Calculated properties

PdFe (Pmma)
functional: DFT (r2SCAN)
colour CIELAB (L*): 81
colour CIELAB (a*): -1
colour CIELAB (b*): 3
colour CIELAB (C*): 4

Pt2PdCr (P4/mmm)
functional: DFT (r2SCAN)
permittivity at 633 nm (ε1): -9.9
permittivity at 633 nm (ε2): 17

CuTcO4 (Cmcm)
functional: hybrid DFT (HSE06)
theoretical least direct gap: 1.11 eV
theoretical band gap with spin-orbit coupling: 1.02 eV

FeCeH5 (Immm)
functional: DFT (r2SCAN)
states at the Fermi level per eV per atom of its element (Ce 5d): 0.050
states at the Fermi level per eV per atom of its element (Ce 4f): 2.48
states at the Fermi level per eV per atom of its element (Fe 3d): 0.34
states at the Fermi level per eV per atom of its element (H 1s): 0.008

NbCs2SCl5 (I4mm)
functional: r2SCAN+rVV10
quadrupole coupling size (Nb): 75.6 MHz
highest NQR line (Nb): 12.6 MHz
field gradient Vzz (S): -6.92 ×10²¹ V/m²
field gradient's asymmetry (S): 0.00
quadrupole coupling size (S): 11.6 MHz
highest NQR line (S): 5.81 MHz

SnBi6Se10 (R-3m)
functional: r2SCAN+rVV10
electrons per atom (filled shells, Se 4p): 4.5
band centre from the valence band top (filled shells, Se 4p): -2.54 eV

PdCaGeO5 (C2/c)
functional: r2SCAN shifted to the HSE06 gap
refractive index at 589 nm (along c): 2.62
refractive index at 589 nm (perpendicular to the bc plane): 2.97
refractive index at 589 nm (along b): 3.00

Mn6SbO12 (R-3)
functional: r2SCAN+U
density: 5.35 g/cm³

InHgCl (I4/mmm)
functional: r2SCAN+rVV10
states at the Fermi level per eV per atom of its element (Hg 5d): 0.002
states at the Fermi level per eV per atom of its element (In 5s): 0.009
states at the Fermi level per eV per atom of its element (In 5p): 0.039
states at the Fermi level per eV per atom of its element (Cl 3p): 0.009

SnY2N (R-3m)
functional: DFT (r2SCAN)
mean Bader basin volume (Y): 15.6 Å³
mean Bader basin volume (Sn): 35.2 Å³
mean Bader basin volume (N): 16.7 Å³

Rh2SbTe3 (Pm)
functional: DFT (r2SCAN)
elastic constant (C44): 37.2 GPa
elastic constant (C55): 63.7 GPa
elastic constant (C66): 48.6 GPa
elastic constant (C15): 5.5 GPa
elastic constant (C25): 0.1 GPa
elastic constant (C35): 0.8 GPa

Sn4IrNi3Sr2 (P-4m2)
functional: DFT (r2SCAN)
states at the Fermi level per eV per atom of its element (Sr 4d): 0.38
states at the Fermi level per eV per atom of its element (Ni 3d): 0.46
states at the Fermi level per eV per atom of its element (Ir 5d): 0.49
states at the Fermi level per eV per atom of its element (Sn 5s): 0.031
states at the Fermi level per eV per atom of its element (Sn 5p): 0.37

C4H12BKO12Sr (P1)
functional: r2SCAN+rVV10 shifted to the HSE06 gap
refractive index at 589 nm (at 21° from b): 1.53
refractive index at 589 nm (at 34° from a): 1.58
refractive index at 589 nm (nearly perpendicular to the ab plane): 1.62

V3MnNa3S8 (R-3m)
functional: DFT (r2SCAN)
mean electron mass: 2.40 electron masses

Cu2LaAs2 (P4/nmm)
functional: DFT (r2SCAN)
mean Bader basin volume (La): 21.5 Å³
mean Bader basin volume (Cu): 13.7 Å³
mean Bader basin volume (As): 21.8 Å³

Ag3VO4 (I-42m)
functional: DFT (r2SCAN)
density: 6.00 g/cm³